Computed values

| Crystal | System | Theory | Remark | ΔE_vac (adsorbate-covered minus adsorbate-free surface) [eV] |
|---|---|---|---|---|
| α-cristobalite SiO2(101) surface with 2.4 OSi(CH3)3 and 2.4 OH groups per nm² | reacted MeCHO (turned into C3H7O (with CH3 from the slab, on Si)), coverage = 0.61/nm2 | r2SCAN on r2SCAN+rVV10 geometries | one of several forms of this termination; other products may be lower | -0.25 |